Computed values

Task: estimate the r2SCAN meta-GGA result for Ti₃Rh₂Si₃ (Cmcm, orthorhombic).
Answer: EFG V_zz (Rh) -1.74 ×10²¹ V/m² and EFG asymmetry parameter η at the Rh site 0.09

Q: What does r2SCAN meta-GGA give for Sr₂FeH₆ (Fm-3m, cubic)?
A: The EFG V_zz (Sr) is 0.00 ×10²¹ V/m², the EFG V_zz (Fe) is 0.00 ×10²¹ V/m², the EFG V_zz (H) is 0.78 ×10²¹ V/m², the EFG asymmetry parameter η at the H site is 0.00, the abs(C_Q) for H is 0.054 MHz and the frequency of the uppermost H NQR line is 0.040 MHz.

Task: estimate the r²SCAN+rVV10 result for KHoIn₂I₆ (R3, rhombohedral).
Answer: EFG V_zz (K) 0.76 ×10²¹ V/m², EFG asymmetry parameter η at the K site 0.00, abs(C_Q) for K 1.11 MHz and frequency of the uppermost K NQR line 0.556 MHz

Task: estimate the r2SCAN meta-GGA result for NdMgNi4H7 (F-43m).
Answer: EFG V_zz (Mg) 0.03 ×10²¹ V/m², EFG V_zz (Ni) -1.93 ×10²¹ V/m², EFG asymmetry parameter η at the Ni site 0.00, abs(C_Q) for Ni 7.57 MHz and frequency of the uppermost Ni NQR line 3.78 MHz